Calculated properties

| Formula | System | Method | Remark | ¹⁷O quadrupole coupling C_Q (eQV_zz/h) [MHz] |
|---|---|---|---|---|
| amorphous InGaZnO4 of low density (4.75 g/cm³) | O atom (bonded to 2 In and 1 Zn; 3.11 Å from the defect) at an O vacancy (charge 0; the missing O was bonded to 2 In and 1 Ga; nearest metals In at 1.7 Å, Ga at 1.7 Å, In at 1.8 Å, Zn at 3.4 Å and In at 3.8 Å) | HSE06 on r2SCAN geometries | such values missed their lab check; a learned potential made the glass; the sign means little, as η is near 1 | 4.55 |